ScZn<sub>2</sub> (No. 194), (11-20) surface plane
functional: r2SCAN meta-GGA
surface energy: 1.48 J/m2

V<sub>8</sub>MoGe (No. 10), (12-3) surface plane
functional: r2SCAN meta-GGA
surface energy: 2.48 J/m2

SnPO<sub>3</sub>Cl<sub>3</sub> (No. 2), (001) surface plane
functional: r2SCAN meta-GGA
surface energy: 0.02 J/m2

VTe<sub>3</sub> (No. 63), (041) surface plane
functional: r²SCAN+rVV10
surface energy: 0.29 J/m2

Ti<sub>4</sub>SiN<sub>3</sub> (No. 194), (10-12) surface plane
functional: r2SCAN meta-GGA
surface energy: 1.95 J/m2

Cr<sub>5</sub>PdGa<sub>6</sub> (No. 71), (001) surface plane
functional: r2SCAN meta-GGA
surface energy: 1.28 J/m2

Li<sub>4</sub>SbN<sub>3</sub> (No. 73), (010) surface plane
functional: r2SCAN meta-GGA
surface energy: 1.03 J/m2

Be<sub>2</sub>PN<sub>3</sub> (No. 36), (100) surface plane
functional: r2SCAN meta-GGA
surface energy: 1.66 J/m2

Ni<sub>2</sub>CrS<sub>4</sub> (No. 74), (001) surface plane
functional: r2SCAN meta-GGA
surface energy: 0.74 J/m2

LaMoN<sub>3</sub> (No. 148), (10-11) surface plane
functional: r2SCAN meta-GGA
surface energy: 0.69 J/m2

Au2Ga3Al (C2221), (110) surface
functional: r2SCAN meta-GGA
surface energy: 0.96 J/m2

Li<sub>2</sub>Sn<sub>3</sub>S<sub>4</sub> (No. 166), (10-11) surface plane
functional: r²SCAN+rVV10
surface energy: 0.11 J/m2

As<sub>2</sub>Te<sub>3</sub> (No. 144), (11-25) surface plane
functional: r²SCAN+rVV10
surface energy: 0.31 J/m2

Fr<sub>2</sub>Nd<sub>2</sub>MgCdPo<sub>6</sub> (No. 156), (11-20) surface plane
functional: r²SCAN+rVV10
surface energy: 0.42 J/m2

Ni<sub>2</sub>Pd<sub>7</sub>Sb (No. 12), (311) surface plane
functional: r2SCAN meta-GGA
surface energy: 1.28 J/m2

antifluorite Rb<sub>2</sub>O (No. 225), (211) surface plane
functional: r2SCAN meta-GGA
surface energy: 0.30 J/m2